Calculated properties

At the PET-MAD, by classical dynamics level, LiSi$_{3}$N$_{4}$ [#36] (temperature: 1600) shows a mean linear thermal expansion coefficient from 300 to 1600 K by molecular dynamics with a universal interatomic potential of 8.4 ×10⁻⁶ K⁻¹.